Nb3B2 [P4/mbm], dilute Zr solute by r2SCAN meta-GGA -> heat of solution of Zr on Nb's site 0.28 eV, heat of solution of Zr on Nb's site at saturation 0.31 eV, change of volume by one atom of Zr on Nb's site 3.4 Å³